Calculated properties

compound & case & theory & remark & quadrupole coupling eQVzz/h of ⁶³Cu [MHz] \\
\hline
m-hafnium(IV) oxide & Cu–Sn complex (Cu_i–Sn_Hf), charge 0, spin 1/2, about C1 symmetry, nucleus: Cu with 3 O at 1.97 to 2.03 Å, 1 Sn at 2.45 Å and 2 Hf at 2.75 Å, part of the defect, 2.45 Å from the atom with the most spin & DD-PBE0 on HSE06 geometries & not checked against measurements; this charge is never the stable one & -32.0 \\